Simulation summary

SiH3CH2CHCH2(ads) → CH2CHCH2(ads) + SiH3(ads) on PtSi(011) with Si termination, axes b < a < c; r²SCAN+rVV10//rev-vdW-DF2 (remark: the same calculation in rev-vdW-DF2 missed its lab check); activation energy from the adsorbed reactant: 1.13 eV; energy of the activated complex relative to the reactant in the gas phase: -0.91 eV
H2 adsorbed on Al/Ni-terminated NiAl(110); r²SCAN+rVV10//rev-vdW-DF2 (remark: the same calculation in rev-vdW-DF2 missed its lab check); surface binding energy of the adsorbate, E_b (negative if bound): -0.04 eV